r²SCAN run on Sr2Pt4GaAl3 in P-4m2 finished: stiffness coefficient c11 = 146 GPa, stiffness coefficient c12 = 71.7 GPa, stiffness coefficient c13 = 94.2 GPa, stiffness coefficient c33 = 139 GPa, stiffness coefficient c44 = 37.2 GPa, stiffness coefficient c66 = 4.2 GPa
r²SCAN+SOC run on Y2Mn3RuGe4 in P-4m2 finished: magnetocrystalline anisotropy K = 0.56 MJ/m³, magneto-crystalline anisotropy energy E_MCA = 0.21 meV per magnetic atom, anisotropy field B_a = 6.9 T, magnetic hardness parameter √(K/(μ₀M_s²)) = 4.11, BH_max limit = 8 kJ/m³, spin-only saturation magnetization μ₀M_s = 0.20 T